Simulation summary

ordered Ga0.8Al0.2As (100) surface [Imm2], 6.0 Å thick film by GGA-PBEsol -> mean nearest-neighbor separation 2.455 angstrom, z_max − z_min of the slab's atomic positions 4.513 angstrom, minimum distance between any two atoms 2.439 angstrom
CoCuSi2 (100) surface [Pmn2_1], 8.5 Å thick film by GGA-PBEsol -> mean nearest-neighbor separation 2.250 angstrom, z_max − z_min of the slab's atomic positions 6.805 angstrom, minimum distance between any two atoms 2.194 angstrom
PtAu (10-10) surface [R-3m], 4.1 Å thick film by GGA-PBE -> mean nearest-neighbor separation 2.705 angstrom, z_max − z_min of the slab's atomic positions 5.024 angstrom, minimum distance between any two atoms 2.655 angstrom
W2Ag (010) surface [Fmmm], 8.9 Å thick film by GGA-PBE -> mean nearest-neighbor separation 2.687 angstrom, z_max − z_min of the slab's atomic positions 7.084 angstrom, minimum distance between any two atoms 2.533 angstrom
Ga2Al2PN3 (110) surface [Fmm2], 9.5 Å thick film by GGA-PBE -> mean nearest-neighbor separation 1.935 angstrom, z_max − z_min of the slab's atomic positions 8.705 angstrom, minimum distance between any two atoms 1.804 angstrom
ordered Ta0.5Nb0.5Se4 (100) surface [P422], 11.8 Å thick film by GGA-PBEsol -> mean nearest-neighbor separation 2.580 angstrom, z_max − z_min of the slab's atomic positions 9.677 angstrom, minimum distance between any two atoms 2.476 angstrom
β-Ge3N4 (0001) surface, 7.7 Å thick film by GGA-PBEsol -> mean nearest-neighbor separation 1.796 angstrom, z_max − z_min of the slab's atomic positions 6.843 angstrom, minimum distance between any two atoms 1.725 angstrom
MgCuAl2 [Cmcm], (001) surface, 14.2 Å film by GGA-PBEsol -> mean nearest-neighbor separation 2.526 angstrom, z_max − z_min of the slab's atomic positions 13.38 angstrom, minimum distance between any two atoms 2.460 angstrom
TaN, (10-10) film, about 8 Å thick, with Zr for the outermost Ta by GGA-PBEsol -> mean nearest-neighbor separation 2.165 angstrom, thickness between the outermost atoms 6.619 angstrom, nearest-neighbour separation between a substitutional atom and the host film 2.177 angstrom
AuCu5 (001) surface [P2/m], 19.3 Å thick film by GGA-PBE -> mean nearest-neighbor separation 2.575 angstrom, z_max − z_min of the slab's atomic positions 17.19 angstrom, minimum distance between any two atoms 2.533 angstrom
BaSrO2 [P4/mmm], (110) surface, 13.6 Å film by GGA-PBE -> mean nearest-neighbor separation 2.610 angstrom, z_max − z_min of the slab's atomic positions 11.04 angstrom, minimum distance between any two atoms 2.454 angstrom
NiAs, (10-10) film, about 9 Å thick, with Bi for the outermost As by GGA-PBEsol -> mean nearest-neighbor separation 2.393 angstrom, thickness between the outermost atoms 8.959 angstrom, nearest-neighbour separation between a substitutional atom and the host film 2.668 angstrom